Computed values

[rev-vdW-DF2] the reaction NO* → N* + O* on W(110) (remark: not checked against measurements): reaction energy (each species adsorbed separately) = -3.39 eV
[DD-RSH-CAM] zinc-blende AlP (F-43m), H on P's site (remark: a further charge may be stable): highest stable charge = 2 e, lowest stable charge = -1 e
[HSE] ferroelectric orthorhombic ZrO2, titanium in an interstitial position (Ti_i), μi = μi(pure element) for every species (remark: a lower state may be missing; a hybrid suits this metal reservoir poorly; not checked against measurements): formation energy with Fermi level at valence band top (charge 0) = 3.32 eV
[rev-vdW-DF2 on r2SCAN+rVV10 geometries] one Sb atom on free-standing monolayer h-BN with a six-atom hole (one ring) whose 6 rim atoms each carry one H (remark: the same calculation in r2SCAN+rVV10 missed its lab check): energy relative to the free atom (at the transition state for passing through) = 1.38 eV, energy relative to an adatom on the pristine sheet (at the transition state for passing through) = 1.55 eV
[PBEsol on HSE06 geometries] a-Al2O3/β-Ga2O3(-201), mean line of the regular Al atoms inside the amorphous Al2O3 in a stack (remark: one small model of the interface; the glass has partly ordered; the frozen core made Al's shifts 12% off in test molecules): standard deviation over atoms of the initial-state Al 2p shift = 0.25 eV
[r²SCAN] O-enriched TiN(001)/monoclinic HfO2(010)/TiN(001) heterostructure (O excess of 3.7 nm⁻²), Ti atom (bonded to 1 O at 1.96 Å and 5 N at 2.07 to 2.16 Å; 2.0 Å from the defect's centre; in the electrode's outer plane) at an O vacancy (2.0 Å into the monoclinic HfO2(010) from the electrode's outer plane) in a stack (remark: one small model of the interface; includes a wider rearrangement of the stack; atoms move off their sites; the defect has rebonded away from its first site): Bader charge of Ti (ground state) = 1.99 e
[r2SCAN+rVV10] Hf0.5Zr0.5O2:Ga (12.5 cat%) in the monoclinic P21/c phase with compensating V_O on 3.12% of sites, coherent with the (001) plane of the polar phase at 0% biaxial strain, in its own most stable orientation, one SQS supercell (Hf14Zr14Ga4O62): volume per cation site = 34.19 Å³, mean in-plane stress (positive if tensile) = 0.9 GPa
[r2SCAN+rVV10] otherwise H-covered Si(001)-2×1, with one Ge atom just under the site, reaction Si2H6(g) → SiH3* + SiH3* (dissociative adsorption) at the two atoms of one dimer (bare Si and bare Si), 2.36 nm² cell: Si-Si distance at the transition state (a bond that the reaction forms, shorter of two) = 2.83 Å, Si-Si distance at the transition state (a bond that the reaction forms, longer of two) = 3.28 Å, Si-Si distance at the transition state (a bond that the reaction breaks) = 2.45 Å, lower bound on the transition state's imaginary frequency = 124 cm-1
[rev-vdW-DF2] Al(CH2CHCH2)I2* → AlI2* + CH2CHCH2* on Al/Co-terminated CoAl(110) (remark: this method puts whole depositions too far uphill; an adsorbate has partly split; close to its periodic image, so may depend on the cell's size; a bond is so stretched that an adsorbate may be little more than its pieces): reaction energy (each species adsorbed separately) = -0.46 eV
[ωB97M-V//ωB97X-D3(BJ)] gaseous Ni(C2H4)(CO)2, name: dicarbonyl(ethylene)nickel: C 2p share of the extra electron's orbital in the relaxed anion = 62 %, O 2p share of the extra electron's orbital in the relaxed anion = 19 %, Ni 3d share of the extra electron's orbital in the relaxed anion = 5 %, share of the extra electron's orbital in the relaxed anion that lies outside the free atoms' occupied shells = 14 %, root-mean-square radius of the extra electron's orbital in the relaxed anion = 2.2 Å
[r2SCAN on HSE06 geometries] wurtzite AlN (P63mc), vacancy of Al, charge 0, spin 3/2, about C3v symmetry, nucleus: N with 4 Al at 1.88 to 1.91 Å, 5.04 Å from the atom with the most spin, mean of 3 alike (remark: in a test radical the isotropic part was over 25% off the all-electron value): isotropic ¹⁴N hyperfine coupling a = 1.01 MHz, axial ¹⁴N hyperfine coupling b (A∥ = a + 2b) = 0.58 MHz
[r2SCAN ΔSCF on r2SCAN+rVV10 geometries] clean C54 TiSi2(001) surface, surface Ti atom (bonded to H and 8 Si, and to Si of the adsorbate; 0.1 Å above the adsorbate-free surface's top heavy atom; one of 3 alike) beside intact adsorbed Si2H6, surface concentration Γ = 0.64 nm⁻² (remark: its lab check passed, but had no case like this; the thin slab distorts; the surface is metastable, as it has a lower form; partly dissociated, with a bond stretched by over 18%; its calibration, in a metal, may not carry over; at best metastable, as a reacted form is lower): core-level Ti 2p3/2 binding energy (from the Fermi level, calibrated to one measured line) = 453.90 eV
[r²SCAN] a-InGaZnO4 (cooling rate 270 K/ps), O atom (neighbours Ga at 1.85 Å (which has 4 O), Ga at 1.89 Å (4 O), In at 2.09 Å (5 O)), sample 6, generated by quenching, no defect introduced (remark: not checked against measurements; a learned potential made the glass): initial-state O 1s binding-energy shift (relative to its element's mean in the defect-free film) = 0.29 eV
[ωB97X-D3(BJ)] gaseous GeCl2(NEt2)⁻, singlet, anion of: dichloro(diethylamido)germanium: Hirshfeld charge on the Ge atom = 0.09 e, least positive Hirshfeld charge on one Cl atom = -0.38 e, most positive Hirshfeld charge on one Cl atom = -0.34 e, Hirshfeld charge on the diethylamido ligand = -0.36 e
[DFT-LDA] polar orthorhombic Hf0.5Zr0.5O2 (S.G. 29, Pca21), 3.12% O site vacancies, uncompensated, (111)-oriented film, ε = 0% (biaxial), one Hf16Zr16O62 special quasirandom structure, monodomain, x1 along the long cell axis, x3 along P referenced to fluorite (remark: not checked against measurements): elastic constant C11 = 405 GPa, elastic constant C22 = 387 GPa, elastic constant C33 = 342 GPa, elastic constant C23 = 128 GPa, elastic constant C13 = 128 GPa, elastic constant C12 = 170 GPa
[r²SCAN] Sc-substituted wurtzite AlN (16.7% cation-site substitution), (0001) film, in-plane biaxial strain +2%, a single quasi-random Al40Sc8N48 configuration (remark: not checked against measurements): static permittivity perpendicular to c (at fixed strain) = 8.98, static permittivity along c (at fixed strain) = 11.92
[transition-state theory with Eckart tunneling on PBE0-D3(BJ)//ωB97X-D3(BJ)] gas-phase conversion of Al(CH3)2Cl to Al(SiHCl2)(CH3)2 via silylation by SiH2Cl2 with release of HCl (remark: not checked against measurements): log10 of the rate constant in cm³ molecule⁻¹ s⁻¹ (100 °C, high-pressure limit) = -34.3, log10 of the rate constant in cm³ molecule⁻¹ s⁻¹ (200 °C, high-pressure limit) = -30.1, log10 of the rate constant in cm³ molecule⁻¹ s⁻¹ (300 °C, high-pressure limit) = -27.3, log10 of the rate constant in cm³ molecule⁻¹ s⁻¹ (400 °C, high-pressure limit) = -25.3
[r2SCAN with semicore states] a-InGaZnO (In:Ga:Zn = 1:3:2), O atom (bonded to 2 Ga and 1 Zn at 1.81 to 2.02 Å), sample 7, generated by quenching, no defect introduced (remark: such values missed their lab check; a learned potential made the glass): quadrupole coupling C_Q of ¹⁷O = 3.67 MHz
[r²SCAN] Al3Sc (Pm-3m), freestanding 1.3-nm-thick (110)-oriented thin film, 9 atomic layers thick, Al-terminated top and bottom, current in the [001] direction at 300 K, site-projected within atomic spheres: share of the ballistic conductance (layer 7 from the top, Al) = 4.7 %, share of the ballistic conductance (layer 8 from the top, Al/Sc) = 19.6 %, share of the ballistic conductance (layer 9 from the top, Al) = 6.7 %
[PBEsol + Boltzmann transport] CrB-type HfAl (remark: the same calculation in r2SCAN missed its lab check): phonon-limited resistivity at 295 K (along a) = 16.4 μΩ cm, phonon-limited resistivity at 295 K (along b) = 48.6 μΩ cm, phonon-limited resistivity at 295 K (along c) = 38.9 μΩ cm, phonon-limited resistivity at 295 K (averaged over directions) = 28.0 μΩ cm
[PBE0-D3(BJ)//ωB97X-D3(BJ)] CHClI → CClI + H (gas phase) (remark: not checked against measurements): bond dissociation energy at 0 K = 3.87 eV
[HSE06-D3//r2SCAN+rVV10] H2S adsorbed on GaN(0001), with NH2 on three in four of the top Ga atoms and NH3 on the rest, coverage 0.95 per nm², intact (remark: not checked against measurements; the slab has an unscreened polarization field): adsorption energy (negative if bound) = -0.28 eV
[GGA-PBEsol] wurtzite AlN with Li on 4.17% of the cation sites and V on 4.17% of the cation sites, stress-free, one quasi-random Al44Li2V2N48 cell: static permittivity perpendicular to c (at fixed strain) = 9.20, static permittivity along c (at fixed strain) = 11.45
[RPBE on rescaled r2SCAN geometries] CoSi (P213), freestanding 1.24-nm-thick (110)-oriented thin film, 24 atomic planes, top and bottom surfaces Si-terminated, each truncated 0.58 Å outside the adjacent Co/Si plane, at 300 K with current in the [001] direction (remark: not checked against measurements; functionals differ widely on its moments): ballistic conductance per width (Fermi level shifted by -0.2 eV) = 4.01 G₀/nm, ballistic conductance per width (Fermi level shifted by -0.1 eV) = 4.48 G₀/nm, ballistic conductance per width (Fermi level shifted by +0.1 eV) = 3.64 G₀/nm, ballistic conductance per width (Fermi level shifted by +0.2 eV) = 3.76 G₀/nm